Computed values

Crystal  Space group  Case  Method  Remark  Result
Cu3PO4  P-3m1  -  r²SCAN+rVV10  -  volume per atom 11 Å³ per atom
Ag₃AuSb₄Te₄  Pc  temperature: 600, bands: hse06, carriers: holes, doping: 19  strained cells' levels (r²SCAN, without spin-orbit coupling)  -  DP constant for holes 2.9 eV
Rh₃Zn₂Si  P-3m1  spin-orbit: if heavy  phonons alone in r²SCAN, at 300 K  -  intrinsic (phonon-limited) resistivity ρe-ph at room temperature (r²SCAN plus SOC correction, if any) 5.58 micro-ohm cm; electronic mean free path ℓ at room temperature from r²SCAN, with any spin–orbit coupling correction included 37.4 nm
Bi2O2Te  I4/mmm  -  Meep, on r²SCAN with the gap of HSE06  -  extinction ratio of the wire-grid polariser at a wavelength of 248 nm 30.6 dB; wire-grid transmittance T at λ = 248 nm 50 %
Ba₄PdAs₂  R-3m  -  r²SCAN+rVV10  -  magnetic moment 0.0 Bohr magnetons per atom
RuOs₃  P6₃/mmc  -  r²SCAN  -  modulus of rigidity 263 GPa; Young modulus 649 GPa
Ba₂YAg₅S₆  C2/m  -  HSE06  -  calculated Eg 2.2 eV
TaV₃O₁₀  P4/n  -  r²SCAN+rVV10  -  bulk modulus 50 GPa
RaRuO₄  Pnma  -  HSE06  -  calculated smallest valence-to-conduction band separation at the same k-point 2.47 eV; calculated Eg^SOC 2.40 eV
In2S3  I41/amd  -  r²SCAN  -  magnetic moment 0.0 Bohr magnetons per atom
molybdenum dioxide(0001) slab  P6₃/mmc  -  r²SCAN+D4  -  surface energy γ 0.2 J/m2
BeGa₂GeN₄  I-4  -  HSE06  -  calculated Eg 4.0 eV
Y₄SbTe₃  Pm-3m  -  r²SCAN  -  bulk modulus 66 GPa
B₂CS  I-42d  -  r²SCAN  -  crystal density 3.09 g/cc; energy above the convex hull of competing phases 78 meV/atom; cohesive energy per atom 5.94 eV atom⁻¹
C₈H₁₀BN  P2₁  -  G₀W₀@r²SCAN, before the exciton  -  calculated G0W0 band gap without excitonic effects 3.40 eV
CdGa₃SnP₅  P1  temperature: 300  Boltzmann equation in r²SCAN+rVV10  -  average lattice thermal conductivity at room temperature (r2SCAN+rVV10) 23.8 W m-1 K-1; smallest eigenvalue of the κL tensor at room temperature (r2SCAN-BTE) 22.80 W m-1 K-1; max/min LTC anisotropy at room temperature (DFT-r2SCAN + BTE) 1.07; mean relative phonon linewidth at room temperature (BTE, r2SCAN) 0.39 %; off-diagonal fraction κOD/κL at room temperature (BTE, r2SCAN) 0.23 %
SnReO₃  R-3  temperature: 300  r²SCAN+rVV10  -  κL,c(300 K) from DFT (r2SCAN) + phonon BTE 3.24 W m-1 K-1
AlTiSiO₅  Pnma  -  r²SCAN+U  -  highest magnetic moment on any atom 0.69 Bohr magnetons; net magnetization 0.00 T; energy of the lowest non-ferromagnetic order relative to the ferromagnetic state -1 meV per magnetic atom
ilmenite-type TiSnO3  R-3  -  r²SCAN  -  mh* along the lightest direction 0.51 mₑ; largest principal effective mass of holes 0.55 mₑ; density of states effective mass of holes mdh 0.51 mₑ; splitting between the top two valence bands at the VBM 2.32 eV; smallest energy separation to the next band among states near the valence band maximum 2.20 eV; splitting between the spin-up and spin-down valence band maxima 0.00 eV
SiSF₈  R3m  -  rev-vdW-DF2  -  magnetic moment 0.0 Bohr magnetons per atom
RbHf₆(CN₂)₂F₂₁  Cm  -  r²SCANh  without LO-TO splitting  highest Γ-point phonon frequency 2241 1/cm
rhombohedral bismuth ferrite  R3c  -  r²SCAN+U+rVV10  -  modulus of rigidity 50 GPa; Young modulus 132 GPa
Ta₃B₄(010) slab  Immm  -  r²SCAN  -  surface energy γ 3.7 J/m2
Li₄ZnGa₂  R3m  -  r²SCAN  -  modulus of rigidity 37 GPa; Young modulus 87 GPa